First-principles data

## gas-phase reaction MoHF4 → MoF3 + HF
transition-state theory on ωB97M(2)//PBE0-D3(BJ) results
remark: not checked against measurements; the products need a change of spin
decadic logarithm of k∞ in s⁻¹ at a temperature of 200 °C: -3.4
decadic logarithm of k∞ in s⁻¹ at a temperature of 300 °C: -0.4
decadic logarithm of k∞ in s⁻¹ at a temperature of 400 °C: 1.8

## the gas-phase reaction Al(NEtMe)3 → AlH(NEtMe)2 + MeN=CHMe
transition-state theory on ωB97M-V//PBE0-D3(BJ) results
remark: not checked against measurements
decadic logarithm of k∞ in s⁻¹ at a temperature of 200 °C: -4.4
decadic logarithm of k∞ in s⁻¹ at a temperature of 300 °C: -1.3
decadic logarithm of k∞ in s⁻¹ at a temperature of 400 °C: 0.8

## the gas-phase reaction TeH(vinyl) → Te + C2H4
transition-state theory on r2SCAN-D4//PBE0-D3(BJ) results
remark: not checked against measurements; the products need a change of spin
decadic logarithm of k∞ in s⁻¹ at a temperature of 200 °C: -0.5
decadic logarithm of k∞ in s⁻¹ at a temperature of 300 °C: 1.8
decadic logarithm of k∞ in s⁻¹ at a temperature of 400 °C: 3.5

## the gas-phase reaction InH2(SiMe3) → InH + SiHMe3
transition-state theory on ωB97M-V//PBE0-D3(BJ) results
remark: not checked against measurements
decadic logarithm of k∞ in s⁻¹ at a temperature of 200 °C: -2.3
decadic logarithm of k∞ in s⁻¹ at a temperature of 300 °C: 0.2
decadic logarithm of k∞ in s⁻¹ at a temperature of 400 °C: 2.0

## gas-phase reaction AlH2(iPr) → AlH3 + propene
transition-state theory on ωB97M(2)//PBE0-D3(BJ) results
remark: not checked against measurements
decadic logarithm of k∞ in s⁻¹ at a temperature of 200 °C: -0.9
decadic logarithm of k∞ in s⁻¹ at a temperature of 300 °C: 1.5
decadic logarithm of k∞ in s⁻¹ at a temperature of 400 °C: 3.2

## gas-phase reaction Si(NHtBu)(OMe)3 → Si(NH2)(OMe)3 + Me2C=CH2
transition-state theory on PBE0-D3(BJ) results
remark: not checked against measurements
decadic logarithm of k∞ in s⁻¹ at a temperature of 200 °C: -18.0
decadic logarithm of k∞ in s⁻¹ at a temperature of 300 °C: -12.4
decadic logarithm of k∞ in s⁻¹ at a temperature of 400 °C: -8.5

## gas-phase reaction SnH3(NiPr2) → SnH2 + HNiPr2
transition-state theory on r2SCAN-D4//PBE0-D3(BJ) results
remark: not checked against measurements
decadic logarithm of k∞ in s⁻¹ at a temperature of 200 °C: -4.5
decadic logarithm of k∞ in s⁻¹ at a temperature of 300 °C: -1.4
decadic logarithm of k∞ in s⁻¹ at a temperature of 400 °C: 0.8

## gas-phase reaction Se(OMe)2 → SeH(OMe) + HCHO
transition-state theory on ωB97M-V//PBE0-D3(BJ) results
remark: not checked against measurements
decadic logarithm of k∞ in s⁻¹ at a temperature of 200 °C: -9.8
decadic logarithm of k∞ in s⁻¹ at a temperature of 300 °C: -5.8
decadic logarithm of k∞ in s⁻¹ at a temperature of 400 °C: -2.9

## gas-phase reaction GeH3(NHtBu) → GeH2 + tBuNH2
transition-state theory on r2SCAN-D4//PBE0-D3(BJ) results
remark: not checked against measurements
decadic logarithm of k∞ in s⁻¹ at a temperature of 200 °C: -9.6
decadic logarithm of k∞ in s⁻¹ at a temperature of 300 °C: -5.6
decadic logarithm of k∞ in s⁻¹ at a temperature of 400 °C: -2.7

## gas-phase reaction In(NMe2)3 → InH(NMe2)2 + MeN=CH2
transition-state theory on PBE0-D3(BJ) results
remark: not checked against measurements
decadic logarithm of k∞ in s⁻¹ at a temperature of 200 °C: -4.4
decadic logarithm of k∞ in s⁻¹ at a temperature of 300 °C: -1.3
decadic logarithm of k∞ in s⁻¹ at a temperature of 400 °C: 0.9

## gas-phase reaction P(OMe)3 → PH(OMe)2 + HCHO
transition-state theory on ωB97M(2)//PBE0-D3(BJ) results
remark: not checked against measurements
decadic logarithm of k∞ in s⁻¹ at a temperature of 200 °C: -18.0
decadic logarithm of k∞ in s⁻¹ at a temperature of 300 °C: -12.6
decadic logarithm of k∞ in s⁻¹ at a temperature of 400 °C: -8.8

## gas-phase reaction GeMe3(NMe2) → GeHMe3 + MeN=CH2
transition-state theory on ωB97M(2)//PBE0-D3(BJ) results
remark: not checked against measurements
decadic logarithm of k∞ in s⁻¹ at a temperature of 200 °C: -24.7
decadic logarithm of k∞ in s⁻¹ at a temperature of 300 °C: -18.0
decadic logarithm of k∞ in s⁻¹ at a temperature of 400 °C: -13.3

## gas-phase reaction SnH3(NEtMe) → SnH4 + MeN=CHMe
transition-state theory on PBE0-D3(BJ) results
remark: not checked against measurements
decadic logarithm of k∞ in s⁻¹ at a temperature of 200 °C: -13.9
decadic logarithm of k∞ in s⁻¹ at a temperature of 300 °C: -9.1
decadic logarithm of k∞ in s⁻¹ at a temperature of 400 °C: -5.8

## gas-phase reaction Mo(NEtMe)4 → MoH(NEtMe)3 + MeN=CHMe
transition-state theory on ωB97M-V//PBE0-D3(BJ) results
remark: not checked against measurements; the saddle lies below the separated products; a ground state's spin is unsure; the products need a change of spin
decadic logarithm of k∞ in s⁻¹ at a temperature of 200 °C: -0.3
decadic logarithm of k∞ in s⁻¹ at a temperature of 300 °C: 2.1
decadic logarithm of k∞ in s⁻¹ at a temperature of 400 °C: 3.8

## gas-phase reaction Ge(OEt)4 → GeH(OEt)3 + MeCHO
transition-state theory on CCSD(T)//PBE0-D3(BJ) results
remark: not checked against measurements
decadic logarithm of k∞ in s⁻¹ at a temperature of 200 °C: -16.2
decadic logarithm of k∞ in s⁻¹ at a temperature of 300 °C: -11.0
decadic logarithm of k∞ in s⁻¹ at a temperature of 400 °C: -7.3

## gas-phase reaction ZnMe(NEt2) → ZnHMe + EtN=CHMe
transition-state theory on r2SCAN-D4//PBE0-D3(BJ) results
remark: not checked against measurements
decadic logarithm of k∞ in s⁻¹ at a temperature of 200 °C: -4.1
decadic logarithm of k∞ in s⁻¹ at a temperature of 300 °C: -1.0
decadic logarithm of k∞ in s⁻¹ at a temperature of 400 °C: 1.2

## gas-phase reaction GaCl2(NHEt) → GaHCl2 + HN=CHMe
transition-state theory on ωB97M-V//PBE0-D3(BJ) results
remark: not checked against measurements
decadic logarithm of k∞ in s⁻¹ at a temperature of 200 °C: -5.5
decadic logarithm of k∞ in s⁻¹ at a temperature of 300 °C: -2.3
decadic logarithm of k∞ in s⁻¹ at a temperature of 400 °C: 0.0

## the gas-phase reaction InH2Et → InH3 + C2H4
transition-state theory on PBE0-D3(BJ) results
remark: not checked against measurements
decadic logarithm of k∞ in s⁻¹ at a temperature of 200 °C: -3.6
decadic logarithm of k∞ in s⁻¹ at a temperature of 300 °C: -0.7
decadic logarithm of k∞ in s⁻¹ at a temperature of 400 °C: 1.3

## gas-phase reaction SrEt2 → SrHEt + C2H4
transition-state theory on ωB97M(2)//PBE0-D3(BJ) results
remark: not checked against measurements; the saddle lies below the separated products
decadic logarithm of k∞ in s⁻¹ at a temperature of 200 °C: 3.7
decadic logarithm of k∞ in s⁻¹ at a temperature of 300 °C: 5.3
decadic logarithm of k∞ in s⁻¹ at a temperature of 400 °C: 6.5

## gas-phase reaction SiF3(O2CH) → SiHF3 + CO2
transition-state theory on CCSD(T)//PBE0-D3(BJ) results
remark: not checked against measurements
decadic logarithm of k∞ in s⁻¹ at a temperature of 200 °C: -14.3
decadic logarithm of k∞ in s⁻¹ at a temperature of 300 °C: -9.6
decadic logarithm of k∞ in s⁻¹ at a temperature of 400 °C: -6.2

## gas-phase reaction ZnCl(OMe) → ZnHCl + HCHO
transition-state theory on CCSD(T)//PBE0-D3(BJ) results
remark: not checked against measurements
decadic logarithm of k∞ in s⁻¹ at a temperature of 200 °C: -4.4
decadic logarithm of k∞ in s⁻¹ at a temperature of 300 °C: -1.3
decadic logarithm of k∞ in s⁻¹ at a temperature of 400 °C: 0.9

## gas-phase reaction GaCl2(StBu) → GaCl2(SH) + Me2C=CH2
transition-state theory on r2SCAN-D4//PBE0-D3(BJ) results
remark: not checked against measurements
decadic logarithm of k∞ in s⁻¹ at a temperature of 200 °C: -5.0
decadic logarithm of k∞ in s⁻¹ at a temperature of 300 °C: -1.6
decadic logarithm of k∞ in s⁻¹ at a temperature of 400 °C: 0.8

## the gas-phase reaction W(NMe2)5 → WH(NMe2)4 + MeN=CH2
transition-state theory on ωB97M-V//PBE0-D3(BJ) results
remark: not checked against measurements; the saddle lies below the separated products
decadic logarithm of k∞ in s⁻¹ at a temperature of 200 °C: -0.5
decadic logarithm of k∞ in s⁻¹ at a temperature of 300 °C: 2.0
decadic logarithm of k∞ in s⁻¹ at a temperature of 400 °C: 3.8

## gas-phase reaction Si(NMe2)3(OMe) → SiH(NMe2)3 + HCHO
transition-state theory on CCSD(T)//PBE0-D3(BJ) results
remark: not checked against measurements
decadic logarithm of k∞ in s⁻¹ at a temperature of 200 °C: -22.9
decadic logarithm of k∞ in s⁻¹ at a temperature of 300 °C: -16.6
decadic logarithm of k∞ in s⁻¹ at a temperature of 400 °C: -12.3

## gas-phase reaction GaH2(iBu) → GaH + isobutane
transition-state theory on ωB97M(2)//PBE0-D3(BJ) results
remark: not checked against measurements
decadic logarithm of k∞ in s⁻¹ at a temperature of 200 °C: -16.6
decadic logarithm of k∞ in s⁻¹ at a temperature of 300 °C: -11.4
decadic logarithm of k∞ in s⁻¹ at a temperature of 400 °C: -7.6

## gas-phase reaction InH2(nPr) → InH + C3H8
transition-state theory on ωB97M(2)//PBE0-D3(BJ) results
remark: not checked against measurements
decadic logarithm of k∞ in s⁻¹ at a temperature of 200 °C: -11.6
decadic logarithm of k∞ in s⁻¹ at a temperature of 300 °C: -7.3
decadic logarithm of k∞ in s⁻¹ at a temperature of 400 °C: -4.3

## the gas-phase reaction InMe2(iBu) → InHMe2 + Me2C=CH2
transition-state theory on ωB97M(2)//PBE0-D3(BJ) results
remark: not checked against measurements
decadic logarithm of k∞ in s⁻¹ at a temperature of 200 °C: -2.6
decadic logarithm of k∞ in s⁻¹ at a temperature of 300 °C: 0.1
decadic logarithm of k∞ in s⁻¹ at a temperature of 400 °C: 2.0

## gas-phase reaction Zr(NHMe)(NMe2)3 → ZrH(NMe2)3 + HN=CH2
transition-state theory on ωB97M(2)//PBE0-D3(BJ) results
remark: not checked against measurements; the saddle lies below the separated products
decadic logarithm of k∞ in s⁻¹ at a temperature of 200 °C: -6.9
decadic logarithm of k∞ in s⁻¹ at a temperature of 300 °C: -3.5
decadic logarithm of k∞ in s⁻¹ at a temperature of 400 °C: -1.1

## gas-phase reaction Ge(OEt)2 → GeH(OEt) + MeCHO
transition-state theory on PBE0-D3(BJ)//ωB97M-V results
remark: not checked against measurements; the saddle lies below the separated products
decadic logarithm of k∞ in s⁻¹ at a temperature of 200 °C: -2.2
decadic logarithm of k∞ in s⁻¹ at a temperature of 300 °C: 0.5
decadic logarithm of k∞ in s⁻¹ at a temperature of 400 °C: 2.5

## gas-phase reaction SbH2(NEtMe) → SbH3 + MeN=CHMe
transition-state theory on CCSD(T)//PBE0-D3(BJ) results
remark: not checked against measurements
decadic logarithm of k∞ in s⁻¹ at a temperature of 200 °C: -16.0
decadic logarithm of k∞ in s⁻¹ at a temperature of 300 °C: -10.8
decadic logarithm of k∞ in s⁻¹ at a temperature of 400 °C: -7.2

## gas-phase reaction SnMe3(iBu) → SnHMe3 + Me2C=CH2
transition-state theory on ωB97M-V//PBE0-D3(BJ) results
remark: not checked against measurements
decadic logarithm of k∞ in s⁻¹ at a temperature of 200 °C: -20.1
decadic logarithm of k∞ in s⁻¹ at a temperature of 300 °C: -14.3
decadic logarithm of k∞ in s⁻¹ at a temperature of 400 °C: -10.2

## gas-phase reaction SiH4 → SiH2 + H2
transition-state theory on r2SCAN-D4//PBE0-D3(BJ) results
remark: not checked against measurements; the saddle lies below the separated products
decadic logarithm of k∞ in s⁻¹ at a temperature of 200 °C: -10.7
decadic logarithm of k∞ in s⁻¹ at a temperature of 300 °C: -5.7
decadic logarithm of k∞ in s⁻¹ at a temperature of 400 °C: -2.7